With r2SCAN+rVV10, we obtain for SbS24I3 (space group R3m) a shear modulus of 6.6 GPa, a Young's modulus of 16.5 GPa, a Poisson ratio of 0.26, a density of 2.74 g/cm³, a hydrostatic bulk modulus of 10.9 GPa and a universal anisotropy index of 0.33.
With DFT (r2SCAN), we obtain for NbV2Au2 (space group I4/mmm) a reflectance (450 nm) of 59 %, a reflectance (550 nm) of 59 %, a reflectance (633 nm) of 57 % and a reflectance (650 nm) of 57 %.